DFT results

Calculations on the etch reaction PdCl2(s) + NH3(g) → PdCl2(NH3)(g) of PdCl2 bulk phase (space group Pnnm) with RPBE//r2SCAN+rVV10 (remark: only r2SCAN+rVV10 has a lab check's verdict) yield an overall reaction energy per removed atom of 0.18 eV.